CuHg2InSe4 (space group Cm) by PET-OMAD-S (machine-learned potential) → G$_{H}$ 16.04 GPa, Young's modulus E in the Hill approximation 43.62 GPa, ν (Hill average) 0.359, polycrystalline longitudinal elastic wave velocity v$_{l}$ 3.215 km/s, polycrystalline shear wave velocity 1.506 km/s, Debye temperature from elastic constants 169.8 K